Relaxed structures from a DFT study of these cases:
- an O vacancy with added N near the interface of amorphous Al2O3 on amorphous In3GaZn2O8
- an O vacancy near the interface of amorphous Al2O3 on amorphous In3GaZn2O8

They can include metastable forms and reference structures, such as a clean host or a free molecule. Learned potentials proposed many of the starting structures, and made any amorphous part.

A periodic cell (Al52Ga10In30NO157Zn20, charge +3), relaxed in r2SCAN:
270
Lattice="11 0 0 0 11 0 0 0 26.1985" pbc="T T T"
O 0.393 10.227 0.197
In 8.386 3.579 0.32
O 7.54 9.501 0.326
In 2.616 3.826 0.541
O 5.647 7.173 0.665
Zn 6.851 0.256 0.82
Zn 3.59 0.564 0.755
Ga 5.779 5.277 1.039
O 9.334 5.302 1.011
In 3.576 7.592 1.071
O 6.028 3.246 1.179
In 0.231 6.134 1.203
O 1.419 7.895 1.16
In 9.4 9.238 1.164
Zn 0.045 2.589 1.524
O 3.902 5.28 1.486
O 3.342 9.859 1.669
O 9.19 2.417 1.854
Zn 1.421 9.915 1.896
O 3.401 2.201 1.988
O 1.093 4.135 2.109
O 5.912 0.254 2.537
O 0.889 0.997 2.524
Zn 8.532 5.812 2.69
O 9.235 7.703 2.68
O 8.944 10.659 2.685
O 6.598 5.604 2.762
In 5.49 2.27 2.884
O 4.118 7.522 3.125
Zn 4.046 4.983 3.396
O 0.752 6.686 3.41
Ga 10.45 0.294 3.496
Ga 2.366 1.696 3.472
In 4.346 9.742 3.495
Zn 8.892 2.773 3.695
O 0.4 9.633 3.664
Ga 10.501 7.953 3.944
O 9.503 4.6 4.014
In 0.743 4.674 4.085
O 7.227 2.038 4.227
In 6.096 7.098 4.167
Zn 2.525 7.228 4.232
O 3.395 0.431 4.337
O 6.149 9.123 4.255
In 7.354 10.808 4.265
O 4.86 3.571 4.4
O 1.73 2.845 4.749
O 2.716 5.377 4.767
O 10.125 1.46 4.876
O 2.914 8.809 5.266
O 7.833 6.727 5.5
Zn 1.194 9.544 5.504
O 8.736 9.982 5.716
O 10.716 7.916 5.774
In 6.076 2.599 5.947
O 4.938 6.796 5.944
O 6.151 0.436 6.035
In 9.109 5.076 6.016
Zn 4.037 0.359 6.152
Zn 0.406 2.62 6.217
O 0.255 4.787 6.166
In 3.02 3.998 6.289
O 4.151 2.249 6.657
In 9.725 0.428 6.807
O 7.634 3.776 6.844
In 8.848 8.214 6.887
Zn 6.47 6.481 7.027
O 0.664 10.577 7.001
Zn 0.448 6.488 7.088
In 3.824 8.089 7.098
O 9.902 2.395 7.513
N 6.526 4.587 7.566
O 4.232 10.117 7.625
O 1.74 2.779 7.659
O 9.511 6.263 7.736
O 1.73 7.709 7.847
O 6.979 8.271 7.907
In 6.379 10.636 7.98
O 3.765 4.625 8.175
Ga 0.809 9.351 8.349
O 8.379 0.244 8.434
O 6.016 1.693 8.744
In 3.772 2.489 8.712
In 8.025 2.484 8.809
O 10.06 8.901 8.785
O 6.926 4.524 8.922
In 0.304 2.878 9.211
O 4.324 7.805 9.189
Zn 8.776 5.415 9.348
In 3.934 9.917 9.85
O 3.295 0.896 9.924
O 10.915 0.92 9.917
O 9.443 3.696 9.907
Zn 2.161 7.391 9.851
O 1.783 9.466 9.898
In 4.56 5.194 9.972
In 6.504 8.002 9.987
O 6.087 10.051 10.056
O 1.811 3.586 10.443
O 8.419 7.025 10.416
Ga 10.069 7.876 10.376
In 9.181 10.935 10.382
O 0.415 6.692 10.571
Zn 1.548 0.325 10.659
O 4.565 3.185 10.653
Zn 5.903 1.657 10.793
O 7.935 1.558 10.884
O 3.071 6.259 11.119
O 5.899 6.3 11.105
O 9.809 9.34 11.545
Ga 3.014 2.7 11.644
In 1.346 5.183 11.897
O 3.755 9.433 11.985
In 9.05 2.878 12.065
Zn 7.794 6.339 12.2
O 2.071 1.226 12.279
In 4.465 7.343 12.33
O 10.783 3.851 12.492
O 5.334 1.163 12.586
O 7.856 4.505 12.642
O 6.269 8.451 12.573
Zn 5.509 10.261 12.754
O 2.902 4.032 12.885
O 9.999 1.213 13.204
Ga 9.917 8.868 13.352
O 8.678 7.485 13.525
Ga 0.811 1.361 13.59
In 2.458 9.39 13.636
O 0.627 8.286 13.699
O 0.866 5.582 14.031
O 3.394 7.47 14.018
Ga 5.889 1.971 14.131
Al 10.919 4.144 14.218
O 7.736 2.337 14.313
O 5.661 3.804 14.276
Al 7.478 4.17 14.335
Zn 3.83 4.407 14.43
O 1.304 10.873 14.543
In 7.099 8.43 14.571
O 6.314 10.377 14.614
O 0.88 2.774 14.75
O 9.402 9.864 14.832
Al 0.736 7.025 14.95
O 9.383 4.429 15.055
In 9.149 1.011 15.207
O 7.239 5.668 15.368
O 3.066 9.35 15.699
O 5.245 1.525 15.867
O 4.034 5.732 15.917
O 10.194 7.206 15.852
Al 3.629 7.603 15.87
O 5.603 7.652 15.935
Al 8.935 5.941 15.966
Al 6.12 0.01 16.24
O 1.909 6.855 16.216
O 2.992 3.486 16.267
Al 9.754 8.906 16.33
Al 1.813 10.475 16.251
Al 5.741 5.826 16.425
Al 1.205 2.594 16.529
O 8.064 8.411 16.614
O 10.352 2.02 16.706
Al 2.351 5.158 16.686
O 7.793 0.371 16.756
O 2.043 1.091 16.856
Al 4.538 2.821 16.922
O 0.278 9.679 16.929
O 0.612 4.294 16.996
O 5.721 4.144 17.233
Al 9.753 3.562 17.4
O 5.489 9.827 17.379
O 8.865 5.145 17.546
Al 6.523 8.259 17.49
O 8.021 2.858 17.823
O 3.849 7.742 17.85
O 6.591 6.396 17.979
Al 7.248 4.428 18.133
O 2.583 10.226 18.214
Al 7.897 1.196 18.326
Al 4.088 9.394 18.349
O 4.192 1.973 18.413
O 2.522 5.292 18.431
Al 2.522 1.098 18.689
O 1.406 2.563 18.742
Al 0.823 9.604 18.666
Al 2.695 6.954 18.927
Al 1.103 4.365 19.093
O 6.463 0.594 19.191
O 10.179 3.495 19.208
O 1.31 7.986 19.163
O 6.822 8.563 19.243
O 10.142 9.098 19.285
O 9.311 0.873 19.357
O 0.787 0.209 19.537
Al 10.867 1.846 19.512
O 0.041 5.739 19.52
Al 7.208 6.834 19.683
Al 5.041 1.541 19.939
O 7.487 4.735 19.887
Al 10.655 7.446 19.925
Al 9.416 5.051 19.995
O 8.914 6.822 20.028
O 4.532 9.385 20.144
Al 6.38 10.008 20.302
Al 9.464 10.357 20.276
O 3.33 0.884 20.404
O 3.446 6.803 20.511
O 1.897 4.293 20.847
O 5.862 2.863 20.929
O 5.933 6.426 20.866
O 7.965 10.221 21.107
O 0.451 1.921 21.25
Al 6.103 4.678 21.288
Al 4.821 7.795 21.266
Al 0.956 0.21 21.419
O 5.543 0.381 21.422
Al 3.781 10.488 21.507
Al 2.955 5.514 21.594
O 0.126 7.473 21.646
O 2.064 9.847 21.573
O 9.737 4.734 21.731
O 10.414 10.442 21.744
Al 1.413 3.105 22.048
O 6.164 8.79 21.984
Al 6.428 1.737 22.239
O 4.376 4.624 22.204
Al 1.696 8.175 22.392
Al 0.145 5.804 22.53
O 3.64 8.307 22.569
O 8.122 2.176 22.692
O 1.926 6.344 22.749
Al 7.571 9.52 22.673
O 7.14 4.812 22.812
Al 8.693 3.906 22.885
O 2.797 2.438 22.983
O 0.681 4.089 23.242
Al 10.479 10.045 23.441
O 3.944 10.92 23.354
O 0.994 0.456 23.479
Al 4.162 3.438 23.498
O 9.015 8.907 23.514
O 7.039 0.002 23.659
O 5.595 2.391 23.685
Al 2.631 0.922 23.892
O 0.743 8.832 23.889
O 10.232 6.026 24.039
O 5.05 6.463 24.149
Al 8.333 1.235 24.229
Al 6.593 5.759 24.228
Al 4.163 7.923 24.188
Al 5.382 10.793 24.379
O 9.265 3.634 24.547
Al 9.355 7.431 24.507
O 9.791 0.331 24.576
Al 10.981 4.188 24.826
O 5.403 9.094 24.847
O 7.633 7.097 24.854
Al 0.462 0.805 25.323
O 4.079 3.47 25.288
O 2.852 8.133 25.34
O 2.301 0.941 25.591
Al 5.741 2.652 25.594
O 6.623 4.603 25.582
Al 1.061 8.559 25.641
O 7.488 1.812 25.683
O 5.203 0.807 25.846
O 0.268 2.539 25.785
O 1.163 5.083 25.838
Al 6.592 8.201 25.817
O 10.271 7.893 25.969

A periodic cell (Al52Ga10In30NO157Zn20, charge +5), relaxed in HSE06:
270
Lattice="11 0 0 0 11 0 0 0 26.1985" pbc="T T T"
O 0.359 10.226 0.184
In 8.406 3.559 0.292
O 7.552 9.477 0.316
In 2.628 3.849 0.514
Zn 6.863 0.237 0.731
Zn 3.577 0.582 0.675
O 5.642 7.194 0.662
Ga 5.788 5.298 1.009
O 9.361 5.253 1.02
In 3.572 7.614 1.026
In 0.222 6.141 1.138
O 1.416 7.891 1.13
In 9.405 9.224 1.142
O 6.064 3.243 1.153
Zn 0.068 2.528 1.492
O 3.922 5.269 1.484
O 3.351 9.879 1.597
O 9.206 2.395 1.831
Zn 1.432 9.921 1.857
O 3.445 2.159 1.994
O 1.13 4.069 2.08
O 5.993 0.212 2.507
O 0.922 0.957 2.554
O 9.281 7.67 2.642
O 6.597 5.608 2.748
Zn 8.537 5.791 2.664
O 9.003 10.602 2.738
In 5.546 2.207 2.796
O 4.124 7.61 3.082
Zn 4.037 4.824 3.349
In 4.467 9.78 3.332
O 0.792 6.62 3.366
Ga 10.503 0.25 3.542
Ga 2.431 1.621 3.474
Zn 8.938 2.703 3.672
O 0.444 9.588 3.664
Ga 10.567 7.907 3.879
O 9.488 4.548 4.027
In 0.786 4.619 4.031
In 6.05 7.082 4.11
O 7.275 1.947 4.234
Zn 2.579 7.175 4.189
O 6.18 9.095 4.242
O 3.467 0.336 4.332
In 7.441 10.719 4.286
O 4.894 3.437 4.353
O 1.772 2.782 4.739
O 2.766 5.298 4.732
O 10.161 1.412 4.928
O 2.822 8.682 5.356
O 7.827 6.697 5.544
Zn 1.155 9.506 5.514
O 10.696 7.834 5.721
In 6.035 2.397 5.826
O 8.78 9.976 5.794
O 4.931 6.744 5.9
In 9.169 5.118 5.969
O 6.239 0.336 6.127
O 0.288 4.751 6.101
Zn 4.094 0.175 6.157
Zn 0.4 2.576 6.19
In 3.026 3.885 6.24
O 4.165 2.12 6.629
In 9.703 0.418 6.929
In 8.918 8.195 6.9
O 7.337 3.913 6.98
Zn 0.481 6.463 7.006
Zn 6.443 6.74 6.979
O 0.644 10.563 7.011
In 3.751 7.999 7.085
O 9.816 2.463 7.498
O 4.313 9.979 7.646
O 1.745 2.789 7.658
O 9.558 6.172 7.734
N 6.843 4.812 7.789
O 1.672 7.658 7.915
O 7.071 8.307 7.946
O 4.021 4.487 8.029
In 6.47 10.594 8.107
Ga 0.782 9.347 8.348
O 8.446 0.246 8.618
In 3.909 2.397 8.676
O 10.064 8.824 8.728
O 6.09 1.726 8.838
In 8.143 2.346 8.936
O 6.881 4.527 8.944
O 4.341 7.581 9.078
In 0.341 2.908 9.191
Zn 9.525 5.586 9.606
O 3.374 0.781 9.789
In 3.92 9.777 9.825
O 10.976 0.951 9.853
In 4.151 5.32 9.902
Zn 1.799 7.403 9.922
In 6.426 7.861 9.946
O 1.746 9.444 9.911
O 9.489 3.719 9.952
O 6.014 9.895 10.095
Ga 9.86 8.071 10.408
O 1.695 3.813 10.476
O 8.329 7.03 10.451
Zn 1.654 0.384 10.555
O 4.436 3.25 10.599
O 0.048 6.642 10.57
Zn 5.846 1.759 10.87
In 9.415 0.296 11
O 7.926 1.744 11.014
O 5.668 6.21 11.027
O 2.806 6.392 11.152
Ga 2.917 2.896 11.637
O 9.79 9.402 11.665
O 3.788 9.369 11.984
In 1.21 5.251 12.092
O 2.063 1.36 12.165
In 8.992 3.111 12.193
Zn 7.69 6.506 12.298
In 4.417 7.253 12.358
O 5.432 1.106 12.611
O 6.272 8.244 12.645
Zn 5.545 10.17 12.726
O 10.713 3.941 12.767
O 7.797 4.679 12.774
O 10.026 1.132 12.938
O 2.929 4.196 12.886
Ga 0.82 1.33 13.501
Ga 9.94 8.88 13.471
O 8.694 7.545 13.642
In 2.489 9.329 13.64
O 0.638 8.264 13.741
O 3.394 7.441 14.046
Ga 5.958 1.937 14.146
O 0.88 5.609 14.165
O 7.831 2.359 14.265
O 5.697 3.754 14.346
Al 7.474 4.217 14.447
Zn 3.867 4.361 14.475
O 1.351 10.854 14.45
Al 10.971 4.168 14.572
In 7.053 8.384 14.641
O 6.326 10.338 14.61
O 0.856 2.643 14.726
O 9.454 9.942 14.912
Al 0.727 7.067 15.054
In 9.15 1.022 15.257
O 9.311 4.419 15.254
O 7.208 5.709 15.456
O 3.081 9.351 15.686
O 5.284 1.512 15.866
O 4.012 5.73 15.938
O 10.188 7.245 15.937
Al 3.622 7.604 15.907
O 5.575 7.65 15.985
Al 8.879 6.035 16.09
O 3.006 3.471 16.237
Al 1.819 10.471 16.204
Al 6.116 10.984 16.243
O 1.919 6.9 16.284
Al 9.743 8.944 16.412
Al 1.224 2.571 16.518
Al 5.696 5.835 16.496
O 0.575 4.322 16.584
Al 2.32 5.154 16.639
O 8.054 8.382 16.642
O 10.334 2.031 16.704
O 7.78 0.382 16.759
O 2.052 1.069 16.823
Al 4.548 2.811 16.916
O 0.305 9.694 16.909
Al 9.697 3.61 17.306
O 5.698 4.151 17.272
O 5.488 9.82 17.39
Al 6.502 8.255 17.53
O 8.861 5.206 17.655
O 8.005 2.896 17.786
O 3.845 7.736 17.867
O 6.565 6.401 18.024
Al 7.225 4.453 18.171
O 2.591 10.228 18.203
Al 7.873 1.234 18.317
O 4.176 1.967 18.395
O 2.416 5.275 18.388
Al 4.08 9.389 18.355
O 1.393 2.62 18.607
Al 0.842 9.622 18.643
Al 2.515 1.096 18.657
Al 2.652 6.94 18.899
O 10.221 3.542 19.117
O 6.45 0.626 19.181
Al 1.117 4.361 19.228
O 1.296 8.002 19.16
O 10.135 9.129 19.226
O 9.303 0.903 19.318
O 6.804 8.57 19.264
Al 10.858 1.868 19.425
O 0.797 0.252 19.469
O 0.065 5.755 19.573
Al 7.202 6.849 19.718
Al 5.02 1.561 19.93
O 7.476 4.749 19.913
Al 9.408 5.08 19.944
Al 10.649 7.477 19.922
O 8.917 6.848 20.002
O 4.518 9.403 20.137
Al 9.45 10.382 20.232
Al 6.362 10.031 20.303
O 3.304 0.909 20.387
O 3.445 6.782 20.47
O 5.832 2.888 20.92
O 1.953 4.265 20.857
O 5.93 6.445 20.893
O 7.96 10.242 21.078
O 0.47 1.958 21.161
Al 4.805 7.813 21.241
Al 6.093 4.694 21.304
Al 0.958 0.241 21.366
O 5.526 0.409 21.401
O 2.055 9.864 21.541
Al 3.765 10.511 21.477
Al 2.965 5.532 21.601
O 0.094 7.518 21.643
O 9.725 4.744 21.687
O 10.416 10.468 21.682
O 6.142 8.831 21.965
Al 1.412 3.093 22.05
Al 6.421 1.761 22.214
O 4.376 4.651 22.233
Al 1.677 8.191 22.367
Al 0.112 5.821 22.495
O 3.618 8.288 22.544
Al 7.565 9.54 22.642
O 8.113 2.202 22.655
O 1.888 6.354 22.704
O 7.137 4.825 22.814
Al 8.693 3.929 22.858
O 2.797 2.449 22.984
O 0.658 4.093 23.208
O 3.935 10.92 23.32
O 0.979 0.494 23.408
Al 10.468 10.052 23.376
Al 4.162 3.44 23.496
O 9.008 8.918 23.472
O 7.04 0.023 23.624
O 5.594 2.397 23.673
Al 2.616 0.914 23.847
O 0.738 8.866 23.866
O 10.204 6.026 24.005
Al 8.339 1.26 24.18
Al 6.593 5.774 24.22
O 5.061 6.5 24.179
Al 4.16 7.949 24.164
Al 5.383 10.813 24.329
O 9.786 0.334 24.516
O 9.262 3.62 24.52
Al 9.352 7.445 24.468
Al 10.977 4.163 24.796
O 7.636 7.11 24.835
O 5.399 9.122 24.829
Al 0.44 0.796 25.267
O 4.084 3.464 25.288
O 2.841 8.141 25.313
O 2.271 0.907 25.537
O 7.499 1.814 25.65
Al 5.757 2.657 25.567
O 6.631 4.62 25.58
Al 1.049 8.573 25.612
O 5.215 0.814 25.813
O 0.254 2.518 25.753
O 1.152 5.058 25.818
Al 6.581 8.202 25.782
O 10.273 7.884 25.94

A periodic cell (Al52Ga10In30NO157Zn20, charge +5), relaxed in HSE06:
270
Lattice="11 0 0 0 11 0 0 0 26.1985" pbc="T T T"
O 0.359 10.225 0.179
In 8.402 3.568 0.279
O 7.556 9.471 0.301
In 2.62 3.839 0.498
Zn 6.865 0.227 0.715
Zn 3.575 0.564 0.667
O 5.64 7.19 0.658
Ga 5.78 5.293 1.002
O 9.357 5.267 0.998
In 3.568 7.605 1.024
O 6.052 3.244 1.136
In 0.223 6.14 1.137
O 1.413 7.89 1.128
In 9.413 9.23 1.119
Zn 0.065 2.536 1.487
O 3.913 5.264 1.469
O 3.337 9.869 1.594
O 9.203 2.417 1.82
Zn 1.421 9.922 1.857
O 3.422 2.151 1.974
O 1.128 4.079 2.075
O 5.966 0.188 2.477
O 0.907 0.966 2.548
Zn 8.525 5.816 2.632
O 9.277 7.685 2.629
O 6.59 5.604 2.745
O 8.996 10.62 2.693
In 5.524 2.185 2.755
O 4.108 7.596 3.081
Zn 4.015 4.81 3.332
In 4.439 9.769 3.336
O 0.778 6.629 3.37
Ga 10.481 0.262 3.527
Ga 2.414 1.63 3.468
Zn 8.912 2.729 3.657
O 0.431 9.603 3.662
Ga 10.552 7.924 3.877
In 0.784 4.624 4.025
O 9.476 4.572 4.003
In 6.029 7.073 4.111
O 7.26 1.923 4.174
Zn 2.56 7.172 4.185
O 6.157 9.085 4.225
In 7.422 10.703 4.233
O 3.432 0.331 4.324
O 4.851 3.397 4.312
O 1.758 2.787 4.742
O 2.766 5.297 4.73
O 10.148 1.45 4.902
O 2.817 8.68 5.35
O 7.828 6.768 5.529
Zn 1.154 9.519 5.509
O 10.686 7.834 5.719
O 8.813 9.976 5.688
In 6.012 2.363 5.761
In 9.177 5.212 5.92
O 4.938 6.731 5.919
Zn 4.06 0.178 6.148
O 6.197 0.314 6.082
O 0.278 4.774 6.09
Zn 0.383 2.624 6.205
In 3.026 3.883 6.241
O 4.162 2.119 6.636
O 7.121 4.083 6.668
In 9.68 0.454 6.836
In 8.912 8.254 6.894
Zn 0.478 6.479 7.016
Zn 6.464 6.739 6.979
O 0.619 10.574 6.999
In 3.747 7.998 7.081
O 9.812 2.486 7.52
O 4.282 9.986 7.644
O 1.728 2.805 7.672
O 9.554 6.199 7.723
N 7.164 4.15 7.943
O 1.664 7.678 7.918
O 7.06 8.349 7.926
O 4.005 4.484 8.033
In 6.425 10.585 8.078
Ga 0.764 9.367 8.345
O 8.39 0.237 8.445
O 6.883 5.22 8.416
In 3.912 2.401 8.682
O 10.053 8.837 8.736
O 6.073 1.704 8.906
In 8.172 2.242 9.002
O 4.327 7.593 9.075
In 0.31 2.928 9.2
Zn 9.478 5.614 9.589
O 3.356 0.784 9.787
In 3.9 9.778 9.831
O 10.92 0.989 9.935
In 4.141 5.334 9.888
Zn 1.78 7.416 9.925
In 6.418 7.872 9.919
O 1.722 9.464 9.914
O 9.434 3.746 9.977
O 5.992 9.898 10.094
Ga 9.855 8.094 10.417
Zn 1.638 0.409 10.549
O 1.656 3.831 10.488
O 8.318 7.065 10.46
O 4.416 3.262 10.605
O 0.031 6.652 10.575
Zn 5.807 1.716 10.881
O 5.669 6.214 11.002
O 7.972 1.698 11.075
O 2.796 6.402 11.148
In 9.507 0.326 11.253
Ga 2.894 2.926 11.638
O 9.812 9.381 11.725
O 3.798 9.358 11.992
In 1.192 5.271 12.099
O 2.058 1.379 12.167
In 8.964 3.203 12.163
Zn 7.658 6.549 12.305
In 4.42 7.237 12.354
O 5.439 1.092 12.627
O 6.282 8.217 12.668
Zn 5.553 10.152 12.738
O 10.71 3.925 12.783
O 7.77 4.722 12.798
O 2.92 4.222 12.89
O 10.072 1.132 13.114
Ga 9.957 8.835 13.526
Ga 0.894 1.342 13.567
O 8.703 7.512 13.682
In 2.516 9.314 13.662
O 0.665 8.26 13.777
O 3.418 7.426 14.056
Ga 5.965 1.942 14.152
O 0.863 5.616 14.17
O 7.83 2.374 14.267
O 5.689 3.756 14.358
Al 7.47 4.22 14.467
Zn 3.861 4.364 14.482
O 1.413 10.852 14.479
Al 10.978 4.166 14.588
O 6.338 10.325 14.615
O 0.923 2.681 14.749
In 7.067 8.376 14.665
O 9.458 9.917 14.943
Al 0.742 7.059 15.085
In 9.171 1.023 15.251
O 9.323 4.419 15.28
O 7.216 5.699 15.484
O 3.115 9.338 15.705
O 5.296 1.505 15.871
Al 3.645 7.594 15.919
O 4.027 5.723 15.953
O 10.209 7.243 15.969
O 5.59 7.641 16.001
Al 8.885 6.046 16.112
Al 1.859 10.463 16.233
Al 6.132 10.978 16.246
O 3.025 3.472 16.259
O 1.942 6.893 16.301
Al 9.759 8.94 16.45
Al 1.247 2.579 16.544
Al 5.706 5.826 16.516
O 0.592 4.331 16.613
O 10.354 2.038 16.696
Al 2.342 5.15 16.662
O 8.071 8.353 16.665
O 7.797 0.38 16.755
O 2.071 1.071 16.835
Al 4.565 2.805 16.924
O 0.331 9.69 16.917
Al 9.711 3.615 17.301
O 5.711 4.142 17.288
O 5.508 9.815 17.397
Al 6.512 8.244 17.545
O 8.873 5.209 17.676
O 8.021 2.895 17.786
O 3.864 7.73 17.881
O 6.57 6.393 18.043
Al 7.238 4.447 18.182
O 2.607 10.224 18.204
Al 7.886 1.233 18.314
O 4.189 1.96 18.4
O 2.436 5.273 18.408
Al 4.097 9.386 18.358
O 1.407 2.619 18.613
Al 2.528 1.096 18.666
Al 0.857 9.62 18.651
Al 2.665 6.941 18.911
O 10.233 3.54 19.118
O 6.464 0.625 19.181
Al 1.121 4.362 19.228
O 1.308 8.004 19.171
O 10.14 9.125 19.215
O 9.316 0.898 19.313
O 6.814 8.566 19.276
Al 10.867 1.866 19.424
O 0.811 0.251 19.469
O 0.071 5.758 19.565
Al 7.211 6.845 19.731
Al 5.033 1.556 19.933
O 7.486 4.743 19.922
Al 9.416 5.08 19.937
Al 10.656 7.475 19.924
O 8.925 6.848 20.011
O 4.528 9.401 20.14
Al 9.456 10.377 20.228
Al 6.372 10.029 20.307
O 3.314 0.906 20.39
O 3.455 6.782 20.481
O 5.84 2.884 20.92
O 1.952 4.267 20.86
O 5.939 6.442 20.904
O 7.97 10.24 21.079
O 0.474 1.954 21.161
Al 4.816 7.81 21.248
Al 6.1 4.689 21.305
Al 0.964 0.238 21.367
O 5.536 0.405 21.4
O 2.061 9.861 21.537
Al 3.772 10.505 21.477
Al 2.97 5.529 21.604
O 0.101 7.514 21.643
O 9.737 4.74 21.681
O 10.425 10.459 21.676
Al 1.415 3.091 22.049
O 6.15 8.831 21.97
Al 6.431 1.756 22.212
O 4.382 4.646 22.23
Al 1.685 8.19 22.365
Al 0.12 5.817 22.493
O 3.624 8.293 22.544
O 8.122 2.199 22.648
Al 7.574 9.54 22.644
O 1.895 6.353 22.708
O 7.145 4.819 22.813
Al 8.702 3.926 22.85
O 2.801 2.444 22.977
O 0.666 4.092 23.208
O 3.941 10.918 23.315
O 0.982 0.492 23.399
Al 10.475 10.05 23.373
Al 4.166 3.432 23.487
O 9.017 8.915 23.47
O 7.048 0.023 23.623
O 5.6 2.393 23.667
Al 2.62 0.909 23.839
O 0.746 8.867 23.862
O 10.203 6.016 24
Al 8.348 1.265 24.178
Al 6.597 5.773 24.213
O 5.065 6.5 24.172
Al 4.161 7.947 24.164
Al 5.388 10.809 24.323
O 9.793 0.335 24.512
O 9.269 3.606 24.513
Al 9.354 7.439 24.462
Al 10.979 4.165 24.792
O 7.638 7.109 24.828
O 5.398 9.12 24.828
Al 0.446 0.796 25.262
O 4.084 3.46 25.277
O 2.842 8.134 25.312
O 2.274 0.895 25.528
O 7.5 1.812 25.646
Al 5.755 2.651 25.557
O 6.634 4.623 25.574
Al 1.052 8.57 25.607
O 0.272 2.52 25.75
O 5.213 0.811 25.805
O 1.152 5.061 25.813
Al 6.58 8.196 25.776
O 10.279 7.881 25.928
